compound & method & remark & ΔE_ads from the free atom (negative = exothermic) [eV] \\
\hline
a single Cu adatom on Ru(0001) with In in a quarter of its top layer & RPBE & the same calculation in r2SCAN+rVV10 missed its lab check on metal adatoms; the added element's arrangement is assumed & -2.694 \\
a single Ni adatom on one layer of pseudomorphic Ni on Cu(100) & PBEsol & the same calculation in r2SCAN+rVV10 missed its lab check on metal adatoms; the added element's arrangement is assumed & -4.934 \\
a single Ru adatom on Mo(110) with Ru in a quarter of its top layer & r²SCAN+rVV10 & this method missed its lab check on metal adatoms; the added element's arrangement is assumed & -6.242 \\